Calculated properties

At the r2SCAN+rVV10 level, Ti3Se3S in Cm shows a K_0 of 74 GPa. At the DFT-r2SCAN level, Ca2TiO4 in Pbam shows a K_0 of 143 GPa.